[r²SCAN+rVV10] Mn2SnF6 [P-31m, No. 162], (11-20) slab, d_slab = 11.1 Å: ionization potential = 5.44 eV
[mBEEF] Zr2AuAl2 [C2/m, No. 12]: density of states within about 0.4 eV of the Fermi level = 0.593 states/eV per atom
[PBEsol] Ru3Ir [P63/mmc, No. 194]: formation energy = -0.05 eV/atom
[LDA] InBiTe [Pnma, No. 62], (010) slab, d_slab = 8.9 Å: ionization potential = 4.59 eV